Calculated properties

EAM (force field) predicts that Pt8Zr in I4/mmm, #139 has a shear modulus (VRH average) of 30.24 GPa, a Hill-averaged Young's modulus of 86.47 GPa, an elastic tensor component C11 of 248.9 GPa, an elastic tensor component C12 of 172.8 GPa, an elastic tensor component C13 of 191.7 GPa and an elastic tensor component C33 of 235.6 GPa.
PET-OMat-S+D3(BJ) (machine-learned potential) gives Ti2Sn2S5Se3 in P3m1, #156 a shear modulus (VRH average) of 21.61 GPa, a Hill-averaged Young's modulus of 55.12 GPa, an elastic tensor component C11 of 122.3 GPa, an elastic tensor component C12 of 37.87 GPa, an elastic tensor component C13 of 16.09 GPa and an elastic tensor component C33 of 41.84 GPa.
r²SCAN gives In4GaSb5 in I-4 a shear modulus (VRH average) of 24.21 GPa, a Hill-averaged Young's modulus of 61.55 GPa, an elastic tensor component C11 of 72.16 GPa, an elastic tensor component C12 of 28.50 GPa, an elastic tensor component C13 of 33.92 GPa and an elastic tensor component C33 of 67.06 GPa.
GGA-PBEsol gives SrSiOSe2 in P2_12_12_1, #19 a shear modulus (VRH average) of 19.87 GPa, a Hill-averaged Young's modulus of 47.23 GPa, a Poisson's ratio νH in the Hill approximation of 0.188, a polycrystalline longitudinal sound velocity of 3.508 km/s and a speed of sound (shear waves, polycrystal) of 2.174 km/s.